First-principles data

With a collision-limit estimate on r2SCAN-D4//PBE0-D3(BJ), we obtain for the gas-phase reaction PH2(NCO) → PH2 + NCO (remark: not checked against measurements) a log10 of an upper bound on the high-pressure rate constant in s⁻¹ (200 °C) of -18.9, a log10 of an upper bound on the high-pressure rate constant in s⁻¹ (300 °C) of -12.5 and a log10 of an upper bound on the high-pressure rate constant in s⁻¹ (400 °C) of -8.0.
With r2SCAN meta-GGA, we obtain for off-center Cl on Ru's site in intermetallic Ru2Al3 in I4/mmm a relaxation volume (245-site supercell) of 12.0 Å³, a distance from the defect atom to the nearest Al atom of 2.37 Å, a displacement of the Cl defect atom from the center of its site of 0.68 Å and a Bader charge of the Cl defect atom of -1.18 e.
Calculations on the reaction GaCl3(g) + H* → GaCl2* + HCl(g) (exchange with a surface group; the two bonds swap partners) at a surface Ge atom next to Ge on H/Si(001)-(2×1) (A = 2.36 nm² per surface cell) with transition-state theory on RPBE//r2SCAN+rVV10 (remark: not checked against measurements) yield a log10 of the rate of crossing the barrier in s⁻¹ (from the gas at 1 Torr, per free site, 400 °C) of -7.1, a log10 of the rate of crossing the barrier in s⁻¹ (from the gas at 1 Torr, per free site, 600 °C) of -4.8, a log10 of the rate of crossing the barrier in s⁻¹ (from the gas at 1 Torr, per free site, 800 °C) of -3.4 and a log10 of the rate of crossing the barrier in s⁻¹ (from the gas at 1 Torr, per free site, 1000 °C) of -2.4.
Calculations on the gas-phase reaction SbH2(NiPr2) → SbH2 + NiPr2 with CCSD(T)//PBE0-D3(BJ) (remark: not checked against measurements) yield a bond dissociation enthalpy at 298 K of 198.3 kJ/mol.
Calculations on HCl adsorbed on fluorinated hexagonal La2O3(0001), with 15.0 F per nm² (coverage 0.83 per nm², intact) with RPBE-D3//r2SCAN+rVV10 (remark: not checked against measurements; one of several forms of this termination; the surface is metastable, as it has a lower form; at best metastable, as a reacted form is lower in r2SCAN+rVV10) yield an adsorption energy (negative if bound) of -0.27 eV.
Calculations on a Ga atom (in C2H6Ga; bonded to 2 C, and to 4 Mo of the surface) of the adsorbed product of the step GaMe3 → GaMe2* + Me* on bare Mo(110) (coverage 0.89 per nm²) with PBEsol ΔSCF on r2SCAN+rVV10 geometries (remark: not checked against measurements; the product may have lower forms) yield a core-level Ga 2p3/2 binding-energy shift (relative to Ga bonded to 3 C in gaseous GaMe3, after adding the adsorbate-free surface's work function) of -2.29 eV.
Calculations on a vacancy on the nitrogen sublattice (VN) in wurtzite aluminium nitride (charge -1, atom: Al with 3 N at 1.90 to 1.94 Å, 1.9 Å from the defect) with PBEsol ΔSCF on r2SCAN geometries (remark: such values missed their lab check, which had only other elements; the ground state's spin is unsure) yield a core-level Al 2p binding-energy shift (relative to the perfect crystal) of -1.17 eV.
With PBEsol at r2SCAN's lattice, we obtain for a zirconium-on-hafnium substitution next to interstitial nitrogen (Zr_Hf–N_i) in baddeleyite-type hafnium(IV) oxide (charge +2, C1 symmetry, local vibrational mode: the highest of 2) (remark: its lab check passed, but had no case like this) a harmonic wavenumber of 1077 cm-1.
Calculations on O on N's site next to interstitial O in beta-Si3N4 in P63/m (charge -3, on the N site with 3 Si at 1.73 to 1.74 Å, atom: Si with 2 O at 1.76 to 1.78 Å, 3 N at 1.84 to 2.02 Å and 1 Si at 2.34 Å, 1.3 Å from the defect) with r2SCAN ΔSCF (remark: such values missed their lab check; the frozen core may make Si's shifts 10 to 20% too large) yield a core-level Si 2p binding-energy shift (relative to the perfect crystal) of -2.53 eV, an initial-state part of the Si 2p shift (relative to the perfect crystal) of -2.14 eV and a final-state (screening) part of the Si 2p shift (relative to the perfect crystal) of -0.39 eV.
Calculations on a phosphorus-on-sulfur substitution next to interstitial hydrogen (P_S–H_i) in 2H-moly disulfide in P63/mmc (2H polytype, at the measured lattice, charge 0, C3v symmetry, local vibrational mode: the highest of 2, mainly a stretch of P-H) with r2SCAN meta-GGA yield an isotope shift of the harmonic wavenumber (D in place of the defect's H) of -699.2 cm-1 and a harmonic H/D wavenumber ratio (D in place of the defect's H) of 1.392.
With a collision-limit estimate on CCSD(T)//PBE0-D3(BJ), we obtain for the gas-phase reaction AlH2(OH) → AlH(OH) + H (remark: not checked against measurements) a log10 of an upper bound on the high-pressure rate constant in s⁻¹ (200 °C) of -22.6, a log10 of an upper bound on the high-pressure rate constant in s⁻¹ (300 °C) of -15.7 and a log10 of an upper bound on the high-pressure rate constant in s⁻¹ (400 °C) of -10.9.
Calculations on an In atom (neighbours O at 2.11, 2.14, 2.14, 2.23 and 2.25 Å; nearest metal In at 2.96 Å; 3.76 Å from the defect) at an O vacancy (charge +2; the missing O was bonded to 4 In and 1 Ga; nearest metals Ga at 2.2 Å, In at 2.2 Å, In at 2.4 Å, In at 2.5 Å and In at 2.6 Å) in amorphous indium-gallium oxide (3:1 In:Ga) with r2SCAN ΔSCF (remark: not checked against measurements; a learned potential made the glass; includes a lasting rearrangement of the glass; without the cell's charged background, about 0.2 eV higher per unit of positive charge) yield a core-level In 3d binding-energy shift (relative to its element's mean in the defect-free film) of 0.44 eV.